| compound | space group | method | min. optical phonon freq. at Γ (imag. as negative) [1/cm] | mean electronic dielectric constant ε∞ | zero-frequency electronic refractive index (directional average) | birefringence n∥ − n⊥ relative to the optic axis |
|---|---|---|---|---|---|---|
| BaKSb | F-43m, #216 | DFT (PBEsol) | 93.28 | 6.248 | 2.500 | 0.000 |